TaN in P6̄m2, WC-type phase, stretched in the [0001] direction under uniaxial stress conditions; r²SCAN (remark: past the first instability in r2SCAN); length of the most stretched Ta–N bond at 17.5% tensile strain: 2.377 Å; length of the most stretched Ta–N bond at 20% tensile strain: 2.402 Å; length of the most stretched Ta–N bond at 22.5% tensile strain: 2.427 Å; length of the most stretched Ta–N bond at 25% tensile strain: 2.453 Å; length of the most stretched Ta–N bond at 27.5% tensile strain: 2.480 Å; length of the most stretched Ta–N bond at 30% tensile strain: 2.507 Å